Computed values

crystal & case & method & remark & result \\
\hline
amorphous HfO2 with 6.7×10¹⁴ OH/cm² & reaction CoCp2 → Co(C5H5)* + C5H5* (CoCp2 = bis(cyclopentadienyl)cobalt), 1.19 nm² cell, gas at 10 Pa & transition-state theory on HSE06-D3(BJ)//r²SCAN+rVV10 & r2SCAN+rVV10 missed its lab check on sticking probabilities; a lower path may exist; a spin crossing wasn't calculated; a structure isn't fully relaxed; its electronic state is in doubt; one patch of a glass that a learned potential made; the path was followed in a higher electronic state; the product can fall back, so it assumes a further step that takes 1 s; the saddle covers only part of the step; with estimated vibrations & log10 of the net rate per site in s⁻¹, ignoring competing reactions (150 °C) -8.1; log10 of the net rate per site in s⁻¹, ignoring competing reactions (250 °C) -8.2; log10 of the net rate per site in s⁻¹, ignoring competing reactions (350 °C) -9.0; log10 of the net rate per site in s⁻¹, ignoring competing reactions (450 °C) -9.6 \\
bare Cu(111) & reaction [C6H4N3]* + Ru(tmm)(CO)3 → [C6H4N3]Ru(tmm)(CO)2* + CO (Ru(tmm)(CO)3 = tricarbonyl(trimethylenemethane)ruthenium) at a full inhibitor layer of benzotriazole (bound by benzotriazole → C6H4N3* + ½ H2; 4.7 per nm²), 1.48 nm² cell, gas at 10 Pa & transition-state theory on optB88-vdW//r²SCAN+rVV10 & not checked against measurements; from a constrained structure, not a true saddle; the final products' energy is unknown; with estimated vibrations & log10 of the net rate per site in s⁻¹, ignoring competing reactions (150 °C) -43.4; log10 of the net rate per site in s⁻¹, ignoring competing reactions (250 °C) -35.3; log10 of the net rate per site in s⁻¹, ignoring competing reactions (350 °C) -29.8 \\